At the transition-state theory with Eckart tunneling on r2SCAN-D4//ωB97X-D3(BJ) level, the gas-phase oxidative addition Ru(chd)(CO)2 + NH3 → RuH(NH2)(chd)(CO)2 (chd: 1,3-cyclohexadiene) (remark: the same calculation in ωB97M-V missed its lab check on rates; part of the path wasn't followed, so the barrier may be higher; may be far slower at low pressure) shows a log10 of the rate constant in cm³ molecule⁻¹ s⁻¹ (100 °C, high-pressure limit) of -26.5, a log10 of the rate constant in cm³ molecule⁻¹ s⁻¹ (200 °C, high-pressure limit) of -23.8, a log10 of the rate constant in cm³ molecule⁻¹ s⁻¹ (300 °C, high-pressure limit) of -22.0 and a log10 of the rate constant in cm³ molecule⁻¹ s⁻¹ (400 °C, high-pressure limit) of -20.7.
According to transition-state theory with Eckart tunneling on PW6B95-D3(BJ)//ωB97X-D3(BJ), MoOCl<sub>4</sub> + Al(CH<sub>3</sub>)<sub>3</sub> → MoO(CH<sub>3</sub>)Cl<sub>3</sub> + Al(CH<sub>3</sub>)<sub>2</sub>Cl (gas-phase ligand exchange) (remark: not checked against measurements; overstated, as the saddle lies below the reactants) has a log10 of the rate constant in cm³ molecule⁻¹ s⁻¹ (100 °C, high-pressure limit) of -10.2, a log10 of the rate constant in cm³ molecule⁻¹ s⁻¹ (200 °C, high-pressure limit) of -11.2, a log10 of the rate constant in cm³ molecule⁻¹ s⁻¹ (300 °C, high-pressure limit) of -11.9 and a log10 of the rate constant in cm³ molecule⁻¹ s⁻¹ (400 °C, high-pressure limit) of -12.4.
At the transition-state theory with Eckart tunneling on r2SCAN-D4//ωB97X-D3(BJ) level, gas-phase abstraction from MoF<sub>5</sub> by CH<sub>3</sub> to form MoF<sub>4</sub> and CH<sub>3</sub>F (remark: not checked against measurements) shows a log10 of the rate constant in cm³ molecule⁻¹ s⁻¹ (100 °C, high-pressure limit) of -14.3, a log10 of the rate constant in cm³ molecule⁻¹ s⁻¹ (200 °C, high-pressure limit) of -13.9, a log10 of the rate constant in cm³ molecule⁻¹ s⁻¹ (300 °C, high-pressure limit) of -13.6 and a log10 of the rate constant in cm³ molecule⁻¹ s⁻¹ (400 °C, high-pressure limit) of -13.4.
At the transition-state theory with Eckart tunneling on PW6B95-D3(BJ)//ωB97X-D3(BJ) level, the vapor-phase oxidative addition (OA) step Ni(PF<sub>3</sub>)<sub>3</sub> + HI → NiHI(PF<sub>3</sub>)<sub>3</sub> (remark: the same calculation in ωB97M-V missed its lab check on rates; in ωB97M-V at 300 °C it's limited by collisions, so only an upper bound; overstated, as the saddle lies below the reactants; may be far slower at low pressure) shows a log10 of the rate constant in cm³ molecule⁻¹ s⁻¹ (100 °C, high-pressure limit) of -9.6, a log10 of the rate constant in cm³ molecule⁻¹ s⁻¹ (200 °C, high-pressure limit) of -9.6, a log10 of the rate constant in cm³ molecule⁻¹ s⁻¹ (300 °C, high-pressure limit) of -9.7 and a log10 of the rate constant in cm³ molecule⁻¹ s⁻¹ (400 °C, high-pressure limit) of -10.1.
According to transition-state theory with Eckart tunneling on r2SCAN-D4//ωB97X-D3(BJ), gas-phase abstraction from NiCl<sub>2</sub> by CH<sub>3</sub> to form NiCl and CH<sub>3</sub>Cl (remark: not checked against measurements; overstated, as the saddle lies below the reactants) has a log10 of the rate constant in cm³ molecule⁻¹ s⁻¹ (100 °C, high-pressure limit) of -18.8, a log10 of the rate constant in cm³ molecule⁻¹ s⁻¹ (200 °C, high-pressure limit) of -16.8, a log10 of the rate constant in cm³ molecule⁻¹ s⁻¹ (300 °C, high-pressure limit) of -15.5 and a log10 of the rate constant in cm³ molecule⁻¹ s⁻¹ (400 °C, high-pressure limit) of -14.6.
According to transition-state theory with Eckart tunneling on PW6B95-D3(BJ)//ωB97X-D3(BJ), the gas-phase reaction Ru(C2H5)Cp(CO) + cyclo[NHSiH2NHSiH2] → RuH(cyclo[NSiH2NHSiH2])(C2H5)Cp(CO) (second reactant: a molecular model of a silazane ring of two Si; surface modeled: silicon nitride) (remark: not checked against measurements; a structure keeps a stray imaginary mode) has a log10 of the rate constant in cm³ molecule⁻¹ s⁻¹ (100 °C, high-pressure limit) of -26.5, a log10 of the rate constant in cm³ molecule⁻¹ s⁻¹ (200 °C, high-pressure limit) of -24.2, a log10 of the rate constant in cm³ molecule⁻¹ s⁻¹ (300 °C, high-pressure limit) of -22.6 and a log10 of the rate constant in cm³ molecule⁻¹ s⁻¹ (400 °C, high-pressure limit) of -21.5.
At the transition-state theory with Eckart tunneling on CCSD(T)//ωB97X-D3(BJ) level, the gas-phase proton-transfer reaction SiCl<sub>4</sub> + H<sub>2</sub>O → SiCl<sub>3</sub>OH + HCl (remark: the same calculation in ωB97M-V missed its lab check on rates) shows a log10 of the rate constant in cm³ molecule⁻¹ s⁻¹ (100 °C, high-pressure limit) of -26.8, a log10 of the rate constant in cm³ molecule⁻¹ s⁻¹ (200 °C, high-pressure limit) of -23.8, a log10 of the rate constant in cm³ molecule⁻¹ s⁻¹ (300 °C, high-pressure limit) of -21.8 and a log10 of the rate constant in cm³ molecule⁻¹ s⁻¹ (400 °C, high-pressure limit) of -20.4.
At the transition-state theory with Eckart tunneling on r2SCAN-D4//ωB97X-D3(BJ) level, the gas-phase reaction Hf(CH3O)(MeCp)2(CH3) + Si(NH2)4 → Hf(MeCp)2(CH3)(NH2) + Si(NH2)3(OCH3) (second reactant: a molecular model of an amino group; surface modeled: silicon nitride) (remark: not checked against measurements) shows a log10 of the rate constant in cm³ molecule⁻¹ s⁻¹ (100 °C, high-pressure limit) of -23.6, a log10 of the rate constant in cm³ molecule⁻¹ s⁻¹ (200 °C, high-pressure limit) of -22.1, a log10 of the rate constant in cm³ molecule⁻¹ s⁻¹ (300 °C, high-pressure limit) of -21.1 and a log10 of the rate constant in cm³ molecule⁻¹ s⁻¹ (400 °C, high-pressure limit) of -20.4.
According to transition-state theory with Eckart tunneling on ωB97M-V//ωB97X-D3(BJ), the gas-phase oxidative addition Pt(CH3)2(cod) + HCl → PtH(CH3)2(cod)Cl (cod: 1,5-cyclooctadiene) (remark: this method missed its lab check on rates; may be far slower at low pressure) has a log10 of the rate constant in cm³ molecule⁻¹ s⁻¹ (100 °C, high-pressure limit) of -27.5, a log10 of the rate constant in cm³ molecule⁻¹ s⁻¹ (200 °C, high-pressure limit) of -24.4, a log10 of the rate constant in cm³ molecule⁻¹ s⁻¹ (300 °C, high-pressure limit) of -22.4 and a log10 of the rate constant in cm³ molecule⁻¹ s⁻¹ (400 °C, high-pressure limit) of -20.9.
At the transition-state theory with Eckart tunneling on PBE0-D3(BJ)//ωB97X-D3(BJ) level, the gas-phase reaction Al(CH3CH(CH3)O)(CH3)2 + SiCl(OSiH3)3 → Al(CH3)2Cl + Si(OSiH3)3(OCH(CH3)2) (second reactant: a molecular model of a chloride; surface modeled: silica) (remark: not checked against measurements; overstated, as the saddle lies below the reactants) shows a log10 of the rate constant in cm³ molecule⁻¹ s⁻¹ (100 °C, high-pressure limit) of -15.6, a log10 of the rate constant in cm³ molecule⁻¹ s⁻¹ (200 °C, high-pressure limit) of -16.1, a log10 of the rate constant in cm³ molecule⁻¹ s⁻¹ (300 °C, high-pressure limit) of -16.4 and a log10 of the rate constant in cm³ molecule⁻¹ s⁻¹ (400 °C, high-pressure limit) of -16.6.
At the transition-state theory with Eckart tunneling on r2SCAN-D4//ωB97X-D3(BJ) level, the gas-phase ligand exchange Rh(acac)3 + AlH3 → RhH(acac)2 + AlH2(acac) (acac: acetylacetonate) (remark: not checked against measurements) shows a log10 of the rate constant in cm³ molecule⁻¹ s⁻¹ (100 °C, high-pressure limit) of -18.1, a log10 of the rate constant in cm³ molecule⁻¹ s⁻¹ (200 °C, high-pressure limit) of -17.0, a log10 of the rate constant in cm³ molecule⁻¹ s⁻¹ (300 °C, high-pressure limit) of -16.2 and a log10 of the rate constant in cm³ molecule⁻¹ s⁻¹ (400 °C, high-pressure limit) of -15.7.
According to transition-state theory with Eckart tunneling on ωB97M-V//ωB97X-D3(BJ), the oxidative addition reaction Ir(Me-amd)(CO)<sub>2</sub>(g) + HCl(g) → IrH(Me-amd)Cl(CO)<sub>2</sub>(g) (Me-amd: N,N'-dimethylacetamidinate) (remark: this method missed its lab check on rates; may be far slower at low pressure) has a log10 of the rate constant in cm³ molecule⁻¹ s⁻¹ (100 °C, high-pressure limit) of -21.3, a log10 of the rate constant in cm³ molecule⁻¹ s⁻¹ (200 °C, high-pressure limit) of -19.7, a log10 of the rate constant in cm³ molecule⁻¹ s⁻¹ (300 °C, high-pressure limit) of -18.6 and a log10 of the rate constant in cm³ molecule⁻¹ s⁻¹ (400 °C, high-pressure limit) of -17.8.